DFT results

the coincidence interface of Ir(111) with Si-terminated 3C-SiC(111) (matched at 4:3 surface cells, rotated by 30°, SiC strained by 1.9% and 1.9%) was studied in DFT-r2SCAN (remark: an idealized interface), where its lowest formation energy of an interfacial Ir vacancy (against bulk Ir) equals 1.28 eV and its lowest formation energy of an interfacial Ir interstitial (against bulk Ir) equals 3.81 eV.